Calculated properties

| crystal | system | method | shortest bond from adsorbate Mo to surface Co [Å] |
|---|---|---|---|
| Mo(NMe2)4 adsorbed on bare Co(0001) | molecular adsorption, coverage 0.68 nm⁻² | rev-vdW-DF2 | 2.42 |